r2SCAN+rVV10 with HSE06 band edges run on film of monoclinic As2Se3 (010) on orthorhombic Ca2SiO4 (100) finished: valence-band offset (As2Se3 minus Ca2SiO4) = 0.641 eV, conduction-band offset (As2Se3 minus Ca2SiO4) = -3.32 eV
r2SCAN+rVV10 with HSE06 band edges run on Fm-3m CaSe(100) on I-42m Cu2ZnSiTe4(001) finished: valence-band offset (CaSe minus Cu2ZnSiTe4) = -1.09 eV, conduction-band offset (CaSe minus Cu2ZnSiTe4) = 0.879 eV
r2SCAN+rVV10 with HSE06 band edges run on P-4m2 HgCdTe2(001) [zincblende (100)] on F-43m CdTe(100) finished: valence-band offset (HgCdTe2 minus CdTe) = 0.205 eV, conduction-band offset (HgCdTe2 minus CdTe) = -0.654 eV
r2SCAN+rVV10 with HSE06 band edges run on film of hexagonal Na3P (0001) on hexagonal BN (0001) finished: valence-band offset (Na3P minus BN) = 3.81 eV, conduction-band offset (Na3P minus BN) = -0.545 eV
r2SCAN+rVV10 with HSE06 band edges run on film of tetragonal Sr2TiO4 (001) on cubic CdS (100) finished: valence-band offset (Sr2TiO4 minus CdS) = -0.582 eV, conduction-band offset (Sr2TiO4 minus CdS) = 0.842 eV
r2SCAN+rVV10 with HSE06 band edges run on film of t-HfO2 (100) on cubic GaSb (110) finished: valence-band offset (HfO2 minus GaSb) = -3.84 eV, conduction-band offset (HfO2 minus GaSb) = 1.85 eV
r2SCAN+rVV10 with HSE06 band edges run on film of cubic ZnS (110) on cubic SiGe (110) finished: valence-band offset (ZnS minus SiGe) = -2.05 eV, conduction-band offset (ZnS minus SiGe) = 0.343 eV
r2SCAN+rVV10 with HSE06 band edges run on Fm-3m MgO(100) on Cmcm InI(010) finished: valence-band offset (MgO minus InI) = -1.76 eV, conduction-band offset (MgO minus InI) = 3.52 eV